formula  symmetry  theory  remark  ΔEf [eV per atom]
Pt8Nb3Hf  #71  AM05  doubtful: it includes the strain energy of another functional's geometry  -0.8
Pb3SnMgTe5  R3m  r2SCAN  doubtful: it includes the strain energy of another functional's geometry  -0.5